Calculated properties

r²SCAN ΔSCF on r²SCAN+rVV10 geometries run on α-cristobalite SiO2(101) with 4.9 Q³ silanols/nm², C atom (in C12H33N4Ti; bonded to 3 H and N; one of 4 alike) of reacted Ti(NEtMe)4 (turned into C12H33N4Ti (with H from the slab, on O)), surface coverage 0.61 nm⁻² (remark: not checked against measurements; other products may be lower) finished: core-level C 1s binding-energy shift (relative to C bonded to 3 H and N in gaseous Ti(NEtMe)4) = -0.11 eV, initial-state part of the C 1s shift (relative to C bonded to 3 H and N in gaseous Ti(NEtMe)4) = 0.46 eV, final-state (screening) part of the C 1s shift (relative to C bonded to 3 H and N in gaseous Ti(NEtMe)4) = -0.57 eV
RPBE ΔSCF on r²SCAN+rVV10 geometries run on clean Ru(0001) surface, C atom (in CO; bonded to O, and to 3 Ru of the surface) of reacted tricarbonyl(1,3-cyclohexadiene)ruthenium (split into C8H8O2Ru (on Ru) and CO (on Ru)), surface coverage 0.99 nm⁻² (remark: not checked against measurements; other products may be lower) finished: core-level C 1s binding-energy shift (relative to C bonded to O and Ru in gaseous Ru(chd)(CO)3, after adding the adsorbate-free surface's work function) = -2.86 eV
PBEsol ΔSCF on r²SCAN+rVV10 geometries run on amorphous Si3N4 bearing 4.3 NH2 groups and 4.3 NH groups per square nanometer, C atom (in CO2; bonded to 2 O, and to N of the surface) of reacted CO2 (turned into CH2NO2 (with NH2 from the slab, on Si)), surface coverage 0.86 nm⁻² (remark: not checked against measurements; one small patch, and a learned potential made the glass; the surface is metastable, as it has a lower form; other products may be lower; less sure, as electrons probably drifted into a level that the hole pulls down) finished: C 1s chemical shift referenced to the carbon atom bonded to 2 O in the free CO2 molecule = -3.45 eV
r²SCAN ΔSCF on r²SCAN+rVV10 geometries run on clean NiSi(010) (Pnma setting, b the shortest axis), C atom (in C4F5; bonded to 2 C, and to Ni of the surface) of reacted hexafluorobutadiene (split into C4F5 (on Ni and Si) and F (on Si)), surface coverage 0.89 nm⁻² (remark: not checked against measurements; the thin slab distorts; the surface is metastable, as it has a lower form; other products may be lower) finished: core-level C 1s binding-energy shift (relative to C bonded to 2 C and F in gaseous C4F6, after adding the adsorbate-free surface's work function) = -6.35 eV, initial-state part of the C 1s shift (relative to C bonded to 2 C and F in gaseous C4F6, after adding the adsorbate-free surface's work function) = -3.02 eV, final-state (screening) part of the C 1s shift (relative to C bonded to 2 C and F in gaseous C4F6, after adding the adsorbate-free surface's work function) = -3.33 eV
r²SCAN ΔSCF on HSE06 geometries run on SiO2 on polar 4H-SiC surfaces, C atom (bonded to 1 C at 1.73 Å and 4 Si at 1.88 to 1.92 Å; 2.7 Å from the defect's centre; 1.4 Å into the 4H-SiC from the interface at the Si face (0001) of 4H-SiC) at interstitial H (charge +1; 0.6 Å into the amorphous SiO2 from the interface at the Si face (0001) of 4H-SiC) in a stack (remark: atoms' shifts narrowly missed their lab check; one small model of the interface) finished: ΔEB(C 1s) relative to the same atom in the defect-free system = 2.85 eV
RPBE ΔSCF on r²SCAN+rVV10 geometries run on (2×2)-O_fcc/Ir(111) at θ_O = 0.25, C atom (bonded to N and 2 C; C-N 1.36 Å, C-C 1.40 to 1.41 Å) of intact adsorbed benzotriazole, surface coverage 0.98 nm⁻² (remark: not checked against measurements) finished: core-level C 1s binding-energy shift (relative to C bonded to N and 2 C in gaseous benzotriazole, 1.38, 1.40 and 1.41 Å from its heavy neighbours, after adding the adsorbate-free surface's work function) = -0.29 eV
r²SCAN ΔSCF on r²SCAN+rVV10 geometries run on HfO2(-111) (monoclinic, clean surface), C atom (bonded to 3 H and Si; one of 3 alike) of intact adsorbed SiMe3Cl, surface coverage 0.76 nm⁻² (remark: not checked against measurements; at best metastable, as a reacted form is lower) finished: core-level shift (CLS) of C 1s relative to the C atom with 3 H and one Si as nearest neighbors in the free Me3SiCl molecule = 0.08 eV, initial-state part of the C 1s shift (relative to C bonded to 3 H and Si in gaseous SiMe3Cl) = 0.92 eV, final-state (screening) part of the C 1s shift (relative to C bonded to 3 H and Si in gaseous SiMe3Cl) = -0.84 eV
RPBE ΔSCF on r²SCAN+rVV10 geometries run on bare NiAl(110) surface, C atom (in C6H18N3Si; bonded to 3 H and N; one of 6 alike) of reacted SiH(NMe2)3 (split into C6H18N3Si (on Al and Ni) and H (on Ni)), surface coverage 1.08 nm⁻² (remark: not checked against measurements; other products may be lower; the hole is probably overscreened in this small cell) finished: C 1s core-level shift relative to C bonded to 3 H and N in gas-phase SiH(NMe2)3, with the work function of the adsorbate-free surface added = -0.58 eV
r²SCAN ΔSCF on r²SCAN+rVV10 geometries run on ZrO2(-111) (monoclinic, hydroxylated, bridging OH at 4.5 nm⁻²), C atom (in C2H5S; bonded to 2 H, C and S) of reacted EtSH (split into C2H5S (on Zr) and H (on O)), surface coverage 0.75 nm⁻² (remark: not checked against measurements; other products may be lower) finished: core-level C 1s binding-energy shift (relative to C bonded to 2 H, C and S in gaseous EtSH) = -1.91 eV, initial-state part of the C 1s shift (relative to C bonded to 2 H, C and S in gaseous EtSH) = -0.37 eV, final-state (screening) part of the C 1s shift (relative to C bonded to 2 H, C and S in gaseous EtSH) = -1.54 eV
r²SCAN ΔSCF on r²SCAN+rVV10 geometries run on clean Mo(110) surface, C atom (in C2H4; bonded to 2 H and C, and to 3 Mo of the surface) of the adsorbed product of the step Et* → CH2=CH2* + H* (earlier: Et is adsorbed alone), surface coverage 0.89 nm⁻² (remark: not checked against measurements; the product may have lower forms) finished: chemical shift of the carbon 1s binding energy relative to C with 3 H and one C as neighbours in C2H6 vapour after adding the work function of the surface without adsorbate = -1.76 eV, C 1s core-level shift in the initial-state approximation (referenced to C bonded to 3 H and C in gas-phase C2H6, with the pre-adsorption work function added) = 2.18 eV, final-state effect on the carbon 1s core-level shift from carbon bonded to 3 H and another C in an isolated C2H6 molecule after vacuum-level alignment with the adsorbate-free surface's work function = -3.94 eV
PBEsol ΔSCF on r²SCAN+rVV10 geometries run on Si(100)-(2×1), with one F on each dimer atom, C atom (in C2H5; bonded to 2 H and C, and to Si of the surface) of reacted GaEt3 (split into C4H10FGa (with F from the slab, with no bond to the surface) and C2H5 (on Si)), coverage 0.85 per nm² (remark: not checked against measurements; other products may be lower) finished: core-level C 1s binding-energy shift (relative to C bonded to 2 H, C and Ga in gaseous GaEt3) = 0.47 eV
r²SCAN ΔSCF on r²SCAN+rVV10 geometries run on bare alpha-Al2O3 (0001), C atom (bonded to N and 3 C; C-N 1.50 Å, C-C 1.52 to 1.53 Å) of intact adsorbed W(NtBu)2(NMe2)2, surface coverage 0.73 nm⁻² (remark: not checked against measurements) finished: core-level C 1s binding-energy shift (relative to C bonded to N and 3 C in gaseous W(NtBu)2(NMe2)2) = 0.29 eV, initial-state part of the C 1s shift (relative to C bonded to N and 3 C in gaseous W(NtBu)2(NMe2)2) = 1.10 eV, final-state (screening) part of the C 1s shift (relative to C bonded to N and 3 C in gaseous W(NtBu)2(NMe2)2) = -0.81 eV
RPBE ΔSCF on r²SCAN+rVV10 geometries run on bare cubic TaN(100), distorted, C atom (in C3H9Si; bonded to 3 H and Si; C-Si 1.92 Å) of reacted SiMe3Cl (split into C3H9Si (on Ta) and Cl (on Ta)), coverage 0.65 per nm² (remark: not checked against measurements; the thin slab distorts; the surface is metastable, as it has a lower form; the slab is probably too thin, so it may be 0.4 eV off; other products may be lower) finished: C 1s XPS chemical shift vs. C bonded to 3 H and Si in TMCS vapor with the work function of the adsorbate-free surface added = -2.59 eV
PBEsol ΔSCF on r²SCAN+rVV10 geometries run on partially F-terminated AlN(0001) (three F to every four top Al atoms), C atom (in C2H6Al; bonded to 3 H and Al, and to Al of the surface) of reacted AlMe2Cl (split into C2H6Al (on Al and F) and Cl (on Al)), surface coverage 1.00 nm⁻² (remark: not checked against measurements; the slab has an unscreened polarization field; other products may be lower) finished: C 1s core-level shift with respect to C bound to 3 H and Al in gaseous dimethylaluminum chloride = 0.46 eV
r²SCAN ΔSCF on r²SCAN+rVV10 geometries run on bare W(110), C atom (bonded to 3 H and C) of intact adsorbed MeCHO, coverage 0.88 per nm² (remark: not checked against measurements) finished: core-level C 1s binding-energy shift (relative to C bonded to 3 H and C in gaseous MeCHO, after adding the adsorbate-free surface's work function) = -1.79 eV, initial-state part of the C 1s shift (relative to C bonded to 3 H and C in gaseous MeCHO, after adding the adsorbate-free surface's work function) = 0.73 eV, final-state (screening) part of the C 1s shift (relative to C bonded to 3 H and C in gaseous MeCHO, after adding the adsorbate-free surface's work function) = -2.52 eV
r²SCAN ΔSCF on r²SCAN+rVV10 geometries run on bare RuAl(110) surface, C atom (in CH3; bonded to 3 H, and to 2 Ru and Al of the surface) of reacted ZnMe2 (split into CH3Zn (on Ru) and CH3 (on Al and Ru)), surface coverage 1.00 nm⁻² (remark: not checked against measurements; other products may be lower) finished: core-level C 1s binding-energy shift (relative to C bonded to 3 H and Zn in gaseous ZnMe2, after adding the adsorbate-free surface's work function) = -0.77 eV, initial-state part of the C 1s shift (relative to C bonded to 3 H and Zn in gaseous ZnMe2, after adding the adsorbate-free surface's work function) = 2.46 eV, final-state (screening) part of the C 1s shift (relative to C bonded to 3 H and Zn in gaseous ZnMe2, after adding the adsorbate-free surface's work function) = -3.23 eV